Computed values

We ran r²SCAN on Ir<sub>6</sub>RhSc [Fm-3m, cubic] and found that its electrons per atom (filled shells, Sc 3d) is 2.0, its band centre from the Fermi level (filled shells, Sc 3d) is -3.35 eV, its electrons per atom (filled shells, Rh 4d) is 8.1, its band centre from the Fermi level (filled shells, Rh 4d) is -3.56 eV, its electrons per atom (filled shells, Ir 5d) is 7.9 and its band centre from the Fermi level (filled shells, Ir 5d) is -3.44 eV.
When CaZn2(PO4)2 [P-1] is calculated with r²SCAN, the mean electron mass is 0.54 electron masses.